Simulation summary

Y2RhGa3 (P63/mmc), (10-10) surface, 14.2 Å film | DFT-HSE06 (remark: doubtful: it includes the strain energy of another functional's geometry) | surface energy σ 1.14 J/m2
PdNi₂Si₃ (P4mm, tetragonal), Si-site Sn (Sn_Si) (site 1 of 6), 1 of 24 replaced | DFT-HSE06 | mean density of states in a window of roughly ±0.4 eV centred on E_F 0.236 states/eV per atom
CaNi3O4 (Pm-3n), neutral Ni vacancy, 32-atom cell | DFT-PBEsol | mean density of states in a window of roughly ±0.4 eV centred on E_F 0.539 states/eV per atom | spin polarisation near the Fermi level -5.28 % | total spin magnetic moment of the cell 0.448 Bohr magnetons | largest local spin magnetic moment μ_spin 0.186 Bohr magnetons
UWC₂ (Pnma, orthorhombic), (001) facet, film 5.5 angstroms in thickness | LDA+SOC | work function Φ 5.03 eV
Mg₂Cd₂ZnS₅ (Imm2, orthorhombic), (100) facet, film 8.0 angstroms in thickness | DFT-HSE06 | electron affinity 3.48 eV
K₂PdF₃Br (Amm2, orthorhombic), (010) facet, film 14.8 angstroms in thickness | r2SCAN+D3(BJ) | VBM depth below vacuum 4.90 eV
Sc₂Te₃ (R-3c, rhombohedral), (0001) facet, film 13.2 angstroms in thickness | optPBE-vdW | electron affinity 5.10 eV
WPt₅ (Cmmm, orthorhombic), neutral W vacancy (V_W), periodic cell with 36 atoms | DFT-r2SCAN | mean density of states in a window of roughly ±0.4 eV centred on E_F 0.862 states/eV per atom